Relaxed structures from a DFT study of the reaction W-O + HBr → W-Br + H-O of one molecule with one W-O bond in amorphous WO3

They can include metastable forms, forms that only their symmetry keeps from distorting, and reference structures, such as a clean host or a free molecule. Many lattices were held, and may come from another functional. Learned potentials proposed many of the starting structures, and made any amorphous part.

A cell of the film with the gas or its products, at a minimum along the reaction's path (1 Br, 1 H, 81 O and 27 W atoms), relaxed in r2SCAN+rVV10:
110
Lattice="12.829 -0.6131 0.3698 -0.6221 13.4066 -0.1375 0.381 -0.1346 13.0715" pbc="T T T"
O 5.079 0.075 0.217
O 6.484 2.203 0.266
O 1.465 8.788 0.474
O 5.106 10.69 0.488
O 9.056 1.412 0.61
W 10.437 0.125 0.768
W 8.063 3.015 0.829
O 8.893 7.336 0.802
W 10.215 8.372 1.11
O -0.127 10.914 1.07
O 2.092 6.177 1.173
O 6.26 7.458 1.364
O 11.015 12.239 1.367
O 3.908 8.454 1.472
O 2.892 11.74 1.524
O 7.046 4.562 1.573
W 5.751 1.195 1.836
O 8.395 12.434 1.824
W 2.28 7.711 1.884
O 9.777 9.843 2.073
O 7.11 10.031 2.208
O 9.405 3.46 2.259
W 5.562 9.062 2.325
W 6.549 6.034 2.507
O 11.057 7.5 2.459
O 5.044 13.064 2.54
O 10.774 1.015 2.574
O 7.169 1.884 2.632
O 4.349 2.089 2.567
O 0.79 8.303 2.874
W 11.584 11.229 2.861
O 4.559 10.421 3.091
W 8.261 11.271 3.167
O -0.105 12.879 3.2
O 5.026 5.548 3.365
W 3.288 11.777 3.398
W 10.341 2.487 3.494
O 3.17 0.135 3.642
O 7.836 6.329 3.588
O 2.981 7.16 3.553
O 5.74 8.184 3.782
O 11.825 9.608 3.839
O 10.036 11.697 3.803
O 1.982 10.836 3.938
O 11.862 3.278 4.144
W 12.055 7.794 4.247
O 7.22 12.098 4.227
W 3.418 1.84 4.356
O 12.104 5.891 4.427
O 3.75 3.658 4.498
O 1.56 5.128 4.527
W 3.302 5.543 4.484
O 8.335 9.716 4.557
O 9.328 2.066 4.791
O 1.701 1.966 4.872
O 4.236 12.235 4.993
O 10.245 7.659 5.069
O -0.078 8.632 5.483
W 12.338 4.499 5.646
O 11.94 0.459 5.709
O 4.344 1.275 5.726
W 8.877 8.592 5.821
O 3.851 9.279 5.917
O 3.685 6.051 6.053
O 0.243 3.598 6.243
O 11.629 10.76 6.231
W 0.33 1.747 6.311
O 10.768 4.449 6.317
O 7.575 7.595 6.278
O 0.193 6.337 6.585
O 2.134 11.367 6.731
W 4.442 12.945 6.706
O 1.397 0.46 7.047
O 6.559 0.294 7.089
O 9.455 9.536 7.299
W 3.189 10.025 7.292
O 1.746 8.715 7.539
O 4.675 11.311 7.518
W 0.145 7.899 7.603
W 11.124 10.457 7.82
O 10.037 12.107 8.043
O 3.818 0.147 8.078
O 11.826 8.738 8.201
Br 9.98 6.236 8.316
O -0.227 11.868 8.279
O 12.184 1.242 8.367
W 1.498 12.744 8.458
O 3.826 9.299 8.996
O 0.155 7.227 9.165
W 11.086 0.081 9.292
H 9.83 7.238 9.327
O 2.285 11.357 9.333
O 1.735 0.428 9.84
O 9.668 0.859 9.828
O 10.334 10.253 9.928
O 11.231 12.672 10.53
W 3.252 9.872 10.66
O 1.46 9.289 10.917
O 4.463 11.293 11.13
W 10.742 10.846 11.542
O 4.002 8.661 11.597
O 12.481 10.577 11.923
O 2.453 10.981 12.342
O 9.646 12.153 12.38
O 8.989 3.74 12.546
O 10.135 9.491 12.526
W 0.81 9.859 12.648
O 12.006 0.847 12.968
O 12.162 8.118 13.013
W 4.261 11.64 12.994

A cell of the film with the gas or its products, at a minimum along the reaction's path (1 Br, 1 H, 81 O and 27 W atoms), relaxed in r2SCAN+rVV10:
110
Lattice="12.829 -0.6131 0.3698 -0.6221 13.4066 -0.1375 0.381 -0.1346 13.0715" pbc="T T T"
O 5.128 -0.014 0.198
O 6.446 2.185 0.266
O 1.415 8.799 0.543
O 5.128 10.599 0.486
O 8.985 1.384 0.655
O 8.886 7.378 0.733
W 10.383 0.123 0.829
W 8.021 3.008 0.832
W 10.175 8.46 0.99
O -0.18 10.904 1.077
O 1.983 6.182 1.246
O 6.255 7.447 1.324
O 10.98 12.224 1.384
O 7.003 4.563 1.54
O 3.86 8.412 1.496
O 2.911 11.673 1.495
W 5.735 1.153 1.825
O 8.363 12.379 1.857
W 2.22 7.705 1.964
O 9.752 9.813 2.103
O 9.363 3.457 2.257
O 11.102 7.515 2.337
W 5.53 9.014 2.317
O 7.097 9.974 2.315
O 4.316 2.038 2.535
W 6.489 6.023 2.49
O 5.029 13.026 2.54
O 7.125 1.869 2.643
O 10.678 0.977 2.653
W 11.553 11.232 2.894
O 0.74 8.271 2.974
O 4.544 10.366 3.101
W 8.228 11.248 3.234
O -0.119 12.877 3.209
O 4.959 5.482 3.309
W 3.263 11.729 3.382
W 10.299 2.5 3.511
O 3.154 0.08 3.612
O 7.773 6.267 3.582
O 2.974 7.148 3.6
O 5.677 8.061 3.74
O 11.787 9.592 3.842
O 10.019 11.72 3.823
O 1.944 10.791 3.901
O 11.858 3.256 4.106
W 11.837 7.728 4.092
W 3.416 1.786 4.333
O 7.177 12.096 4.265
O 1.539 5.073 4.415
O 11.987 5.868 4.428
O 3.751 3.598 4.501
W 3.281 5.486 4.462
O 8.43 9.78 4.674
O 1.691 1.928 4.802
O 9.302 2.147 4.839
O 10.059 7.672 4.79
O 4.195 12.167 4.979
W 12.363 4.456 5.631
O 4.325 1.198 5.711
O 11.98 0.471 5.854
O 12.442 7.99 5.878
W 8.909 8.604 5.934
O 3.669 9.232 5.875
O 3.626 5.956 6.051
O 0.385 3.632 6.248
O 11.657 10.983 6.213
O 7.457 7.822 6.338
W 0.433 1.787 6.353
O 10.839 4.248 6.361
O 0.192 6.37 6.484
O 2.05 11.371 6.745
W 4.441 12.886 6.689
O 6.586 0.179 7.053
O 1.58 0.577 7.076
W -0.088 8.043 7.308
O 9.484 9.774 7.277
W 3.088 10.009 7.271
O 1.564 8.71 7.49
O 4.619 11.218 7.47
Br 10.09 6.81 7.696
W 11.11 10.681 7.788
O 3.9 0.097 8.117
O 10.035 12.339 8.15
O 11.936 9.071 8.192
O -0.263 12.175 8.306
O 12.388 1.32 8.467
W 1.525 12.799 8.516
O 3.686 9.216 8.953
O 2.242 11.342 9.343
W 11.25 0.226 9.416
O 12.641 6.649 9.36
H 12.029 6.044 9.797
O 1.883 0.49 9.925
O 10.347 10.399 9.948
O 9.916 1.13 9.964
W 3.199 9.808 10.64
O 11.952 -0.646 10.814
O 1.423 9.24 10.932
O 4.456 11.204 11.116
W 10.786 10.956 11.548
O 3.961 8.59 11.557
O 12.513 10.599 11.928
O 2.45 10.941 12.33
O 9.616 12.195 12.393
O 8.978 3.701 12.541
O 10.15 9.569 12.536
W 0.806 9.867 12.671
O 12.15 8.124 12.952
W 4.293 11.56 12.975
O 11.954 0.896 13.08

A cell of the film after the reaction (1 Br, 1 H, 81 O and 27 W atoms), relaxed in r2SCAN+rVV10:
110
Lattice="12.829 -0.6131 0.3698 -0.6221 13.4066 -0.1375 0.381 -0.1346 13.0715" pbc="T T T"
O 5.107 -0.007 0.174
O 6.447 2.183 0.261
O 5.104 10.615 0.449
O 1.435 8.785 0.541
O 8.987 1.369 0.652
W 10.375 0.105 0.812
W 8.022 2.994 0.84
O 8.901 7.349 0.791
W 10.204 8.411 1.063
O -0.174 10.88 1.092
O 2.003 6.16 1.23
O 6.267 7.429 1.368
O 10.973 12.195 1.37
O 3.886 8.379 1.477
O 2.883 11.688 1.462
O 7.019 4.539 1.571
W 5.719 1.151 1.812
W 2.242 7.686 1.942
O 8.365 12.374 1.859
O 9.759 9.806 2.128
O 9.37 3.425 2.274
W 5.528 9.008 2.336
O 7.089 9.974 2.281
O 11.109 7.508 2.404
O 4.31 2.043 2.532
W 6.513 6.002 2.518
O 5.003 13.018 2.515
O 10.7 0.959 2.643
O 7.116 1.844 2.636
W 11.532 11.238 2.895
O 0.768 8.271 2.966
O 4.517 10.37 3.062
W 8.219 11.23 3.222
O -0.145 12.897 3.196
O 4.981 5.494 3.344
W 3.246 11.743 3.355
W 10.307 2.466 3.521
O 3.131 0.093 3.597
O 7.787 6.266 3.619
O 2.978 7.131 3.589
O 5.683 8.107 3.785
O 10.004 11.709 3.836
O 11.808 9.609 3.863
O 1.924 10.808 3.872
O 11.856 3.237 4.149
W 11.933 7.776 4.183
O 7.158 12.07 4.249
W 3.399 1.792 4.334
O 3.747 3.606 4.498
O 1.541 5.095 4.496
W 3.286 5.491 4.489
O 12.038 5.873 4.479
O 8.378 9.746 4.665
O 1.682 1.951 4.824
O 9.3 2.087 4.833
O 10.122 7.668 4.871
O 4.18 12.168 4.951
W 12.329 4.454 5.644
O 4.308 1.194 5.704
O 3.691 9.271 5.812
O 11.989 0.466 5.886
O 12.521 7.995 5.896
W 8.934 8.611 5.924
O 3.664 5.978 6.066
O 11.685 10.99 6.209
O 0.348 3.643 6.288
W 0.429 1.8 6.391
O 10.792 4.294 6.357
O 7.551 7.739 6.386
O 0.154 6.347 6.613
O 2.083 11.412 6.713
W 4.436 12.86 6.675
O 6.583 0.157 7.012
O 1.61 0.611 7.096
W 3.068 10.001 7.216
O 9.525 9.757 7.271
W -0.076 7.983 7.431
O 1.577 8.735 7.39
O 4.628 11.203 7.455
W 11.152 10.676 7.786
Br 10.216 6.798 7.866
O 3.925 0.092 8.127
O 11.995 9.086 8.189
O 10.045 12.307 8.174
O -0.249 12.209 8.302
O 12.392 1.298 8.502
W 1.549 12.814 8.52
O 3.662 9.208 8.915
O 0.105 7.478 9.187
O 2.218 11.322 9.327
W 11.267 0.184 9.45
O 1.921 0.485 9.947
H 0.528 7.982 9.93
O 9.929 1.072 10.013
O 10.371 10.355 9.967
W 3.188 9.792 10.602
O 11.355 12.718 10.704
O 1.404 9.17 10.912
O 4.418 11.202 11.082
O 3.971 8.582 11.511
W 10.789 10.91 11.572
O 12.527 10.56 11.94
O 2.425 10.903 12.297
O 9.609 12.171 12.391
O 8.981 3.695 12.557
O 10.171 9.541 12.572
W 0.797 9.856 12.688
W 4.267 11.568 12.945
O 12.16 8.092 12.981
O 11.956 0.871 13.073

A cell of the film after the reaction (1 Br, 1 H, 81 O and 27 W atoms), relaxed in r2SCAN+rVV10:
110
Lattice="12.829 -0.6131 0.3698 -0.6221 13.4066 -0.1375 0.381 -0.1346 13.0715" pbc="T T T"
O 5.096 -0.015 0.163
O 6.458 2.138 0.221
O 5.111 10.617 0.434
O 9.05 1.354 0.525
O 1.447 8.764 0.471
W 10.431 0.08 0.723
O 8.872 7.298 0.747
W 8.049 2.939 0.754
W 10.18 8.355 1.031
O -0.151 10.888 1.005
O 2.114 6.141 1.071
O 10.967 12.153 1.304
O 3.947 8.375 1.433
O 2.881 11.656 1.443
O 7.04 4.461 1.546
O 6.27 7.374 1.467
W 5.756 1.099 1.791
W 2.288 7.668 1.797
O 8.332 12.384 1.76
O 9.72 9.777 2.06
O 9.4 3.396 2.178
O 7.08 9.942 2.243
O 11.079 7.472 2.347
W 5.535 8.985 2.404
O 10.735 0.932 2.536
O 4.389 2.025 2.548
W 6.541 5.898 2.521
O 5.009 12.969 2.497
O 7.202 1.747 2.564
W 11.572 11.173 2.814
O 0.802 8.18 2.877
O 4.499 10.339 3.066
W 8.251 11.238 3.106
O -0.137 12.858 3.128
O 4.999 5.452 3.341
W 3.213 11.728 3.321
W 10.326 2.434 3.429
O 2.995 7.089 3.474
O 3.127 0.082 3.555
O 7.771 6.179 3.677
O 11.842 9.568 3.762
O 1.896 10.788 3.841
O 10.007 11.645 3.756
O 5.724 8.157 3.902
O 11.856 3.213 4.062
W 12.03 7.716 4.139
O 7.206 12.031 4.187
W 3.409 1.773 4.314
O 1.492 5.112 4.444
W 3.238 5.484 4.426
O 11.945 5.843 4.395
O 3.692 3.599 4.456
O 8.343 9.682 4.622
O 9.314 2.041 4.735
O 1.687 1.894 4.819
O 10.121 7.734 4.829
O 4.151 12.13 4.923
W 12.277 4.431 5.608
H 6.582 7.687 5.628
O 4.323 1.18 5.673
O 11.975 0.388 5.797
O 12.556 7.977 5.803
W 8.903 8.561 5.838
O 3.6 9.161 5.859
O 3.634 5.997 5.993
O 0.282 3.585 6.198
O 11.726 10.866 6.176
W 0.385 1.742 6.325
O 10.716 4.229 6.252
O 7.339 7.688 6.254
O 0.065 6.294 6.53
O 2.045 11.362 6.699
W 4.412 12.758 6.662
O 6.571 0.033 6.997
O 1.532 0.549 7.086
O 9.493 9.688 7.123
W 2.938 9.899 7.242
O 4.565 11.121 7.436
O 1.475 8.681 7.501
Br 10.029 6.722 7.745
W 11.179 10.603 7.758
W 12.643 7.241 7.919
O 3.894 0.06 8.087
O 10.033 12.216 8.057
O 11.851 8.959 8.208
O -0.245 12.076 8.27
O 12.289 1.265 8.41
W 1.549 12.767 8.483
O 3.68 9.175 8.911
W 11.17 0.13 9.34
O 2.229 11.281 9.292
O 12.672 6.573 9.477
O 1.879 0.423 9.914
O 9.796 0.965 9.902
O 10.289 10.318 9.895
W 3.219 9.776 10.595
O 11.293 12.679 10.577
O 1.436 9.185 10.884
O 4.454 11.19 11.057
O 3.985 8.566 11.519
W 10.747 10.853 11.498
O 12.499 10.523 11.851
O 2.447 10.902 12.27
O 9.614 12.134 12.325
O 8.947 3.679 12.472
O 10.151 9.487 12.498
W 0.78 9.83 12.58
O 12.152 8.08 12.95
W 4.271 11.554 12.917
O 12.021 0.806 12.959

A cell of the film after the gas was taken out (81 O and 27 W atoms), relaxed in r2SCAN+rVV10:
108
Lattice="12.829 -0.6131 0.3698 -0.6221 13.4066 -0.1375 0.381 -0.1346 13.0715" pbc="T T T"
O 5.009 0.083 0.141
O 6.436 2.184 0.188
O 1.443 8.765 0.372
O 5.065 10.707 0.41
O 9.011 1.386 0.533
W 10.396 0.101 0.684
O 8.843 7.315 0.742
W 8.017 2.99 0.751
O 2.125 6.152 1.046
W 10.174 8.34 1.047
O -0.148 10.905 0.982
O 6.208 7.429 1.315
O 10.983 12.225 1.29
O 3.88 8.465 1.391
O 6.999 4.533 1.503
O 2.843 11.732 1.452
O 8.366 12.412 1.746
W 5.693 1.191 1.76
W 2.263 7.685 1.768
O 9.747 9.831 1.984
O 7.076 10.013 2.101
O 9.354 3.433 2.187
W 5.531 9.05 2.261
W 6.507 6.001 2.446
O 10.989 7.48 2.414
O 10.741 1.002 2.488
O 4.291 2.08 2.496
O 4.995 13.056 2.46
O 7.114 1.875 2.555
O 0.737 8.229 2.736
W 11.556 11.211 2.777
O 4.532 10.423 3.016
W 8.231 11.237 3.081
O -0.147 12.87 3.124
O 4.987 5.534 3.317
W 3.254 11.767 3.321
W 10.276 2.455 3.424
O 7.799 6.303 3.52
O 2.938 7.147 3.453
O 3.12 0.123 3.576
O 5.712 8.198 3.732
O 11.824 9.59 3.745
O 10.004 11.658 3.726
O 1.957 10.813 3.863
O 11.769 3.275 4.108
W 12.061 7.782 4.175
O 7.192 12.054 4.15
W 3.353 1.831 4.282
O 3.662 3.652 4.411
W 3.23 5.54 4.411
O 12.028 5.885 4.382
O 8.274 9.651 4.434
O 1.489 5.141 4.465
O 9.244 2.008 4.697
O 1.641 1.936 4.832
O 4.206 12.242 4.917
O 10.291 7.703 5.098
O 0.032 8.63 5.359
O 11.851 0.473 5.618
O 4.299 1.287 5.645
W 12.241 4.49 5.603
W 8.836 8.579 5.739
O 3.837 9.25 5.885
O 3.614 6.053 5.979
O 11.527 10.716 6.141
W 0.244 1.727 6.237
O 0.164 3.583 6.175
O 7.609 7.498 6.205
O 10.691 4.476 6.303
O 0.137 6.344 6.523
O 2.116 11.348 6.633
W 4.389 12.961 6.625
O 6.49 0.336 7.021
O 1.254 0.384 6.97
O 9.322 9.55 7.225
W 3.187 10.034 7.245
W 0.142 7.914 7.504
O 4.651 11.336 7.453
O 1.725 8.757 7.561
W 11.042 10.385 7.732
O 3.723 0.139 7.971
O 11.623 8.563 7.97
O 10.015 12.065 7.954
O -0.258 11.689 8.177
O 12.096 1.236 8.291
W 1.431 12.676 8.341
O 3.848 9.298 8.938
O 0.008 7.238 9.059
W 11.022 0.045 9.209
O 2.269 11.316 9.217
O 1.636 0.336 9.734
O 9.584 0.775 9.761
O 10.302 10.21 9.834
O 11.191 12.628 10.426
W 3.233 9.858 10.59
O 1.436 9.274 10.832
O 4.423 11.293 11.054
O 3.976 8.653 11.538
W 10.696 10.8 11.455
O 12.438 10.541 11.835
O 2.413 10.969 12.262
O 9.618 12.12 12.297
O 10.096 9.45 12.44
O 8.946 3.719 12.473
W 0.772 9.839 12.561
O 11.962 0.826 12.88
W 4.21 11.643 12.918
O 12.13 8.094 12.959

A cell of the film after the reaction (1 Br, 1 H, 81 O and 27 W atoms), relaxed in r2SCAN+rVV10:
110
Lattice="13.3709 -1.4436 -0.6375 -1.4466 11.2492 -0.8458 -0.6031 -0.8131 14.2125" pbc="T T T"
O 10.398 9.149 -0.902
O 10.884 0.549 -0.651
W 4.98 8.287 -0.744
O 12.272 4.418 -0.48
O -0.286 8.344 -0.369
O 6.697 4.465 -0.32
W 1.441 8.777 -0.121
O 5.753 6.965 -0.032
O 3.32 8.423 0.112
O 5.832 9.719 0.081
W 7.108 0.288 0.287
O 1.439 10.54 0.457
O 2.046 1.987 0.643
O 4.533 2.747 0.682
O 5.366 0.428 1.236
W 3.655 1.089 1.189
O 8.048 1.083 1.445
O 1.298 8.296 1.862
O 6.202 7.269 2.673
O 3.376 1.373 2.936
O 3.383 9.695 3.144
W 1.764 9.222 3.361
O 2.255 -0.477 4.316
W 6.131 6.985 4.341
O 3.098 3.31 4.496
O 4.402 5.917 4.464
O 6.857 5.273 4.61
W 2.434 1.437 4.742
O 0.786 1.818 4.853
O 1.626 8.31 4.906
O 7.694 7.769 5
O 5.075 8.478 5.078
W 3.512 4.724 5.522
O 2.011 5.774 5.544
O 7.773 3.071 6.031
O -0.484 7.026 6.048
Br -1.005 10.454 6.232
O 3.046 1.199 6.345
O 5.145 4.198 6.307
W 7.047 4.553 6.394
O 8.455 5.805 6.573
W 1.112 7.258 6.577
O 5.94 6.695 6.698
W 8.079 7.676 6.912
W 4.916 8.285 6.914
O 3.301 7.547 6.963
O 9.609 8.393 7.106
O 2.764 4.103 7.184
O 6.832 8.995 7.184
O 0.973 8.698 7.636
O 4.518 10.012 7.562
O 1.109 5.954 8.025
H 2.765 0.497 8.064
O 8.121 0.609 8.098
O 11.749 4.405 8.167
O 7.113 4.502 8.335
W -0.365 10.122 8.584
O 0.556 3.29 8.652
W 1.83 4.413 8.743
O 7.717 7.028 8.748
O 5.082 7.828 8.937
O 2.668 0.288 9.028
O -1.392 8.575 8.982
O 5.304 1.213 9.115
W 7.04 0.108 9.299
W 11.383 5.635 9.28
O 3.179 3.012 9.435
O 3.349 5.701 9.41
O 9.61 5.467 9.468
W 7.511 5.56 9.836
O 0.012 0.067 9.971
O 0.659 9.854 10.132
W 3.858 1.532 10.15
W 4.302 6.943 10.243
O 5.764 5.661 10.336
O 2.883 8.256 10.325
O 7.936 -0.916 10.453
O 7.341 1.561 10.562
O 1.458 4.719 10.762
O 7.923 4.049 10.884
O 11.05 7.312 10.898
O 8.786 9.035 10.856
O 4.42 -0.187 11.101
O 9.743 0.813 11.19
W 2.234 9.732 11.234
O 2.334 1.427 11.404
W 8.718 2.45 11.443
O 10.386 3.355 11.38
O -1.075 6.433 11.423
O 7.965 6.632 11.38
O 4.827 2.411 11.523
W 9.558 7.515 11.831
O 5.182 7.697 11.786
O 3.255 6.206 12.091
W 9.364 -0.69 12.198
W 11.291 4.647 12.442
O 1.119 8.487 12.388
W 1.999 4.808 12.468
O 3.56 9.553 12.458
O -0.117 0.544 12.611
O 9.885 5.694 12.808
O 0.959 3.168 12.925
W 1.327 1.349 12.966
O 7.75 -0.9 13.111
O 8.343 2.31 13.092
O 3.41 3.846 13.171
O 2.841 -0.097 13.355
W 4.894 2.569 13.412
O 5.837 0.94 13.487
O 1.042 5.884 13.516

A cell of the film after the reaction (1 Br, 1 H, 81 O and 27 W atoms), relaxed in r2SCAN+rVV10:
110
Lattice="13.3709 -1.4436 -0.6375 -1.4466 11.2492 -0.8458 -0.6031 -0.8131 14.2125" pbc="T T T"
O 10.491 6.529 -0.939
O 6.494 4.591 -0.608
O 1.8 6.709 -0.612
W 5.171 8.332 -0.643
O 8.474 8.383 -0.634
Br 11.444 9.514 -0.634
O 11.004 0.627 -0.461
O 12.408 4.479 -0.521
O -0.167 8.383 -0.386
W 1.578 8.756 -0.089
O 5.879 6.994 0.101
O 2.02 1.931 0.234
O 3.49 8.441 0.15
O 5.961 9.766 0.24
O 1.512 10.497 0.439
W 7.115 0.343 0.526
O 4.491 2.779 0.71
W 3.652 1.134 1.025
O 5.383 0.474 1.373
O 8.053 1.139 1.686
O 1.413 8.261 1.878
O 3.094 1.43 2.735
O 5.889 7.658 2.656
O 3.358 9.828 3.189
W 1.761 9.268 3.352
O 2.159 -0.491 4.29
W 5.967 7.222 4.29
O 3.069 3.387 4.367
O 6.775 5.5 4.357
O 4.31 6.042 4.432
W 2.418 1.447 4.617
O 7.564 7.964 4.886
O 1.602 8.309 4.871
O 0.815 1.876 5
O 4.957 8.648 5.16
W 3.591 4.702 5.446
O 7.967 3.259 5.546
O 2.008 5.784 5.517
O 5.259 4.148 6.003
W 7.159 4.662 6.024
O -0.459 6.81 6
O 3.304 1.272 6.078
O 8.493 5.949 6.256
W 1.137 7.146 6.456
O 5.888 6.767 6.606
W 8.095 7.793 6.766
O 9.616 8.541 6.824
O 3.236 7.703 7.034
W 4.895 8.345 6.996
O 2.93 4.235 7.159
O 6.844 9.063 7.166
O 0.751 8.82 7.362
O 4.577 10.038 7.761
O 7.195 4.52 7.966
O 1.272 6.062 8.024
O 12.043 4.173 8.262
O 8.201 0.722 8.425
O 0.613 3.416 8.49
O 7.908 6.998 8.556
W 1.937 4.444 8.745
W 0.04 9.853 8.725
O 5.216 7.807 8.943
O 2.796 0.053 9.226
O 5.349 1.221 9.15
O 9.718 5.237 9.155
O 0.173 -0.371 9.256
W 11.523 5.374 9.349
O -1.075 8.319 9.278
O 3.094 2.885 9.375
O 3.543 5.64 9.44
W 7.745 5.412 9.501
W 7.112 0.08 9.553
W 3.809 1.366 10.027
O 6.025 5.656 10.159
W 4.541 6.85 10.266
O 7.923 3.794 10.44
O 3.101 8.192 10.393
O 0.705 9.832 10.432
O 8.079 -0.978 10.617
O 1.535 4.811 10.665
O 7.215 1.403 10.937
O 4.523 -0.253 11.128
O 10.864 6.755 11.102
O 8.29 6.317 11.156
H 11.594 7.372 11.279
O 8.719 8.924 11.302
W 2.472 9.661 11.34
O 9.743 0.879 11.43
O 2.234 1.388 11.493
O 4.683 2.304 11.514
W 8.676 2.455 11.533
O 10.218 3.581 11.503
O -0.974 6.187 11.526
O 5.366 7.558 11.858
O 3.409 6.099 12.117
O -0.451 0.804 12.273
W 2.042 4.878 12.42
W 9.106 7.325 12.435
O 1.342 8.381 12.409
W 9.426 -0.685 12.452
W 11.287 4.778 12.52
O 3.841 9.482 12.525
W 0.958 1.656 12.726
O 0.59 3.425 12.689
O 8.248 2.639 13.16
O 3.144 3.64 13.167
O 7.828 -0.758 13.33
W 4.826 2.501 13.329
O 3.234 -0.286 13.457
O 5.902 1.011 13.657

A cell of the film after the gas was taken out (81 O and 27 W atoms), relaxed in r2SCAN+rVV10:
108
Lattice="13.3709 -1.4436 -0.6375 -1.4466 11.2492 -0.8458 -0.6031 -0.8131 14.2125" pbc="T T T"
O 10.484 9.127 -0.885
W 5.011 8.318 -0.705
O 10.917 0.51 -0.551
O 6.49 4.558 -0.629
O 12.235 4.429 -0.358
O -0.286 8.333 -0.378
W 1.441 8.783 -0.141
O 5.737 6.987 0.043
O 3.342 8.444 0.111
O 1.94 1.933 0.236
O 5.847 9.738 0.16
W 7.043 0.315 0.403
O 1.372 10.525 0.392
O 4.419 2.772 0.647
W 3.578 1.141 1.025
O 5.285 0.447 1.282
O 7.959 1.11 1.581
O 1.326 8.28 1.837
O 3.08 1.437 2.738
O 6.211 7.385 2.677
O 3.409 9.76 3.044
W 1.805 9.25 3.292
O 2.239 -0.489 4.315
W 6.155 7.064 4.339
O 3.198 3.341 4.386
O 4.443 5.944 4.448
O 6.903 5.35 4.564
W 2.542 1.424 4.684
O 1.708 8.279 4.801
O 7.71 7.842 4.994
O 5.081 8.535 5.089
O 0.987 1.868 5.214
W 3.655 4.67 5.477
O 2.078 5.762 5.474
O 7.978 3.148 5.912
O -0.396 6.837 5.861
O 3.534 1.212 6.069
O 5.266 4.126 6.186
W 7.185 4.583 6.314
W 1.187 7.138 6.384
O 8.533 5.872 6.5
O 5.933 6.722 6.672
W 8.12 7.731 6.907
W 4.932 8.321 6.927
O 3.275 7.664 6.959
O 2.85 4.183 7.139
O 9.645 8.459 7.058
O 6.857 9.03 7.181
O 0.817 8.834 7.264
O 4.559 10.036 7.619
O 1.218 6.06 7.957
O 11.831 4.208 8.241
O 7.189 4.513 8.231
O 8.163 0.679 8.302
O 0.521 3.436 8.49
W -0.007 9.84 8.583
W 1.87 4.441 8.707
O 7.798 7.031 8.709
O 5.142 7.83 8.925
O 0.193 -0.342 9.005
O 5.302 1.235 9.1
O -1.13 8.347 9.068
O 2.771 0.087 9.16
W 11.467 5.475 9.313
W 7.034 0.114 9.429
O 3.032 2.909 9.361
O 9.678 5.407 9.42
O 3.439 5.674 9.395
W 7.581 5.539 9.782
W 3.752 1.379 9.983
W 4.358 6.945 10.23
O 5.844 5.649 10.259
O 2.949 8.218 10.334
O 0.622 9.856 10.311
O 7.916 -0.952 10.549
O 1.447 4.822 10.642
O 7.239 1.496 10.785
O 7.936 3.98 10.777
O 11.064 7.278 10.902
O 8.731 9.004 10.95
O 4.448 -0.225 11.098
O 9.692 0.81 11.325
O 8.039 6.555 11.334
W 2.316 9.727 11.31
O 2.196 1.41 11.459
O 4.652 2.332 11.468
W 8.665 2.443 11.538
O 10.356 3.327 11.48
O -1.062 6.328 11.504
O 5.24 7.599 11.814
W 9.596 7.495 11.851
O 3.276 6.159 12.097
O -0.483 0.781 12.24
W 9.348 -0.705 12.325
W 1.953 4.882 12.387
O 1.191 8.403 12.359
W 11.273 4.614 12.526
O 3.697 9.47 12.471
W 0.921 1.63 12.708
O 0.539 3.4 12.68
O 9.884 5.693 12.86
O 3.113 3.688 13.126
O 7.74 -0.825 13.237
O 8.29 2.456 13.191
W 4.769 2.518 13.28
O 3.095 -0.269 13.399
O 1.059 5.89 13.541
O 5.804 0.983 13.57
